Computed values

1. YScO3(100) grown on ZnGeP2(110): r2SCAN+rVV10 with HSE06 band edges valence band lineup (YScO3 measured from ZnGeP2) -2.78 eV, conduction band lineup (YScO3 measured from ZnGeP2) 1.66 eV
2. In0.25Ga0.75As/ZnSe on Ge(110): HSE06 with spin–orbit coupling (remark: this method failed a lab check: barrier for electrons) conduction band lineup (ZnSe measured from In0.25Ga0.75As) 0.246 eV
3. TbHg(100) on top of VN(100): r2SCAN+rVV10 separation work 2.64 J/m^2, closest atomic contact across the interface 2.28 Å, contact potential -0.261 eV
4. CuPN2(101) grown on TiO2(100) (P4_2/mnm): r2SCAN+rVV10 with HSE06 band edges valence band lineup (CuPN2 measured from TiO2) 0.457 eV, conduction band lineup (CuPN2 measured from TiO2) 0.371 eV